Calculated properties

dangling bond on a silicon atom with two Si and one O nearest neighbors, in the vicinity of the SiO2/Si(001) interface, 1.3 angstroms inside the silicon from interface 1 by HSE06 hybrid DFT (remark: one site in one model; one charge is only metastable; this method failed its lab check) => optical (vertical) transition level ε_opt(-1→0) above the valence band edge of Si 0.73 eV, structural relaxation energy after vertical charging, q = -1 to q = 0 0.49 eV, mass-weighted displacement ΔQ between charge states 0 and -1 2.7 amu^½ Å